Computed values

Crystal  Symmetry  Case  Theory  Remark  Result
TiMnB  Fmmm, orthorhombic  -  revTPSS  -  density of states within about 0.4 eV of the Fermi energy 0.812 states/eV per atom
Al₂NP  R3̄m, rhombohedral  neutral V(Al) defect, 28-atom simulation cell  PBE  -  density of states within about 0.4 eV of the Fermi energy 0.152 states/eV per atom
Zr₂W₃Ti₃Si₈  Pmm2, orthorhombic  -  PBEsol  -  density of states within about 0.4 eV of the Fermi energy 0.564 states/eV per atom
Ti₂NbAl₅  Pmm2, orthorhombic  neutral V(Al) defect (site 5 of 5), 32-atom supercell at -3% (100) epitaxial strain, {100} in tetragonal indexing  PBE  -  density of states within about 0.4 eV of the Fermi energy 0.619 states/eV per atom
PdS2  Pbca  -  LDA  doubtful  density of states within about 0.4 eV of the Fermi energy 0.210 states/eV per atom
MgCuZn₄O₆  P3m1, trigonal  -  PBE  doubtful  density of states within about 0.4 eV of the Fermi energy 0.247 states/eV per atom; spin polarization ratio near the Fermi energy -31.68 %
Pt₂Sn₃  P6₃/mmc, hexagonal  neutral Bᵢ defect, 30-atom simulation cell  PBE  doubtful  density of states within about 0.4 eV of the Fermi energy 0.336 states/eV per atom
TaNbC2  P-6m2  neutral C vacancy (next to 2 Nb and 3 Ta), 32-atom cell  SCAN  -  density of states within about 0.4 eV of the Fermi energy 0.380 states/eV per atom